DFT results

[RPBE//rev-vdW-DF2] AlClI₂* dissociation to AlI₂* + Cl* on the Al/Co termination of CoAl(110), Cl-precovered at 6.6 nm⁻², slab area 0.91 × 10⁻¹⁴ cm² per cell (remark: the program warned about an electronic state; the layer rearranges into a higher form than its reference, and a lower one may exist; no saddle was found on the path): energy of the proposed path's top less that on the clean surface, both relative to the gas = 2.44 eV